DFT results

HfW2O8 (P213)
functional: r2SCAN
energy of a vacancy of O in a face: 4.55 eV

tetragonal HgBeTe2 (102) surface (I-42d)
functional: the study of adsorption in HSE06 (starting from r2SCAN's structures)
adsorption energy of O by HSE06: 0.72 eV
adsorption energy of S by HSE06: 0.38 eV
adsorption energy of O less that of S by HSE06: 0.35 eV

cubic Rh2TaGa (110) surface (Fm-3m)
functional: r2SCAN
work function: 4.6 eV

trigonal Li2BaMg(PO4)2 (P-3)
functional: r2SCAN
volume: 11 Å³ per atom

monoclinic Zn2TeO5 (C2/c)
functional: QSGW
computed band gap: 5.1 eV

PdIrO4 (P2/m)
functional: r2SCAN
energy of formation: -0.7 eV per atom

tetragonal VCoSn4 (I422)
functional: r2SCAN
mean energy of a set of vacancies: 1.12 eV

rhombohedral Bi2SnSe4 (R-3m)
functional: HSE06
computed least direct gap: 0.74 eV
computed band gap with spin-orbit coupling: 0.19 eV

rhombohedral ordered Hf0.375Zr0.625N (01-12) surface (R-3m)
functional: RPBE
adsorption energy of H by RPBE: -0.25 eV

Al4SiO8 (C2/m), element: Si
functional: r2SCAN-L
mean shielding of ²⁹Si: 491 ppm
spread of ²⁹Si's shielding between its sites: 0 ppm

rhombohedral LaFeO3 (R-3c), (10-14) surface
functional: r2SCAN+U
remark: with the H2O split
adsorption energy of H2O on a metal or metalloid ion: -1.60 eV
adsorption energy of CO on a metal or metalloid ion less that of H2O: 1.29 eV

monoclinic Mg2CdZn2Te5 (C2)
functional: r2SCAN+rVV10
bulk modulus: 44 GPa